We ran HSE06 on r2SCAN geometries on a Ga atom (bonded to 4 O at 1.82 to 1.91 Å) in amorphous 1:1:2 indium-gallium-zinc oxide (quenched structure 2, no defects) (remark: such values missed their lab check; a learned potential made the glass; the sign means little, as η is near 1) and found that its nuclear quadrupole coupling constant C_Q of ⁷¹Ga is -13.4 MHz.
We ran r2SCAN meta-GGA on Hf0.5Zr0.5O2 (Pca2₁) doped with Ce at 6.25% of the cation sublattice ((111) film, 0% biaxial strain, Hf15Zr15Ce2O64 SQS cell, homogeneous polarization switching via Pbcm with O crossing the cation planes) (remark: not checked against measurements) and found that its energy barrier for polarization reversal is 161.4 meV per formula unit, its ΔE(reversed − initial), same dopant site occupancy is 0.0 meV per formula unit and its half of the polarisation reversal 2P_s along the c-axis is 70.0 μC/cm².
We ran transition-state theory on r2SCAN+rVV10 on (diisopropylamino)silane adsorbed on a full inhibitor layer of aniline (bound by aniline → C6H6N* + ½ H2; 5.4 per nm²) on clean (111) surface of copper (1.48 nm² supercell, gas pressure 10 Pa) (remark: not checked against measurements; with estimated vibrations) and found that its lg θ_eq for molecular adsorption at 250 °C, with no reactions considered is -10.4.
When a Si atom (bonded to 3 Cl and Si, and to N of the surface) of intact adsorbed Si2Cl6 on β-Si3N4(0001) termination carrying 6.0 NH2 + 6.0 NH per nm² (surface coverage 0.67 nm⁻²) is calculated with PBEsol ΔSCF on r2SCAN+rVV10 geometries (remark: its lab check passed, but had no case like this), the BE(Si 2p3/2) relative to E_vac of the surface prior to adsorption (single-line experimental calibration) is 106.43 eV and the binding energy offset of the silicon 2p3/2 photoemission peak from the substrate's own peak is 1.88 eV.
When the anation of [Fe(H2O)6]³⁺ by C2F3O2⁻ in aqueous medium to yield [Fe(C2F3O2)(H2O)5]²⁺ and H2O (ligand, in any protonation state: trifluoroacetate) is calculated with PBE0-D3(BJ)/SMD//B3LYP-D4 with 12 explicit outer waters (remark: the same calculation in ωB97M-V/SMD missed its lab check; the method's mean absolute error on like measurements is 2.2 log units), the log10 of the stability constant at 25 °C is 1.5.
When P42/nmc-phase Hf0.5Zr0.5O2 whose cation sites are 6.25% Gd and whose O sites are 1.56% vacant, the vacancies compensating the dopant (in-plane cell vectors of the polar phase's (001) plane scaled by -2% biaxial strain, own orientation of lowest energy, one special quasi-random Hf15Zr15Gd2O63 cell) is calculated with HSE06 on r2SCAN+rVV10 geometries (remark: the same calculation in r2SCAN+rVV10 missed its lab check), the energy referenced to the polar Pca21 film is 7.7 meV per formula unit.
When a Ga atom (bonded to 4 O; to 5 O without the defect; 2.26 Å from the defect) at an O vacancy holding one H (charge +1; as H on metal; the missing O was bonded to 2 Ga and 2 Zn; nearest metals Ga at 1.8 Å, Ga at 2.3 Å, Zn at 2.3 Å, Zn at 2.5 Å and Zn at 3.2 Å) in amorphous 1:3:6 indium-gallium-zinc oxide is calculated with LAK on r2SCAN geometries (remark: such values missed their lab check; a learned potential made the glass), the nuclear quadrupole coupling constant C_Q of ⁷¹Ga is 10.6 MHz.
We ran rev-vdW-DF2//r2SCAN+rVV10 on the removal of one surface atom as Ir(g) on initially unpassivated iridium (100) surface with hydrogen adsorbed to an areal density of 27.2 atoms/nm² (1.18 nm² slab cell) (remark: not checked against measurements; an upper bound) and found that its removal energy at the easiest site found, with any ligands taken from the surface is 8.70 eV.